Calculated properties

tetragonal MgMnFeF<sub>6</sub> (No. 113) / r²SCAN+U / net magnetic moment 0.00 μB per atom
MnFeAlO4 (Imma) / r2SCAN meta-GGA / net magnetic moment 0.00 μB per atom
Cs2BeSiO4 (Cmc21) / r²SCAN+rVV10 / net magnetic moment 0.00 μB per atom
orthorhombic LaSc<sub>2</sub>S<sub>4</sub> (No. 63) / r²SCAN+rVV10 / net magnetic moment 0.00 μB per atom